First-principles data

Crystal & Space group & Case & Method & Remark & Substitution energy [eV] \\
\hline
ZnO & P3m1 & cadmium-for-zinc substitution (CdZn) (site 6 of 6), 1 in every 18 substituted & PET-OMat-S+D3(BJ) (machine-learned potential) & - & 1.1 \\
NbWMoS$_{6}$ & P3m1 & vanadium-for-niobium substitution, 1 in every 4 substituted & MACE-MPA-0 (machine-learned potential) & doubtful: it includes the strain energy of another functional's geometry & 0.5 \\
c-In$_{2}$O$_{3}$ & - & silver-for-indium substitution (AgIn) (site 1 of 2), 1 in every 16 substituted & MACE-MPA-0 (machine-learned potential) & - & 4.4 \\
BaPdCl$_{4}$ & Pbcn & gallium-for-palladium substitution (GaPd), 1 in every 4 substituted & rVV10 & doubtful: it includes the strain energy of another functional's geometry & -0.5 \\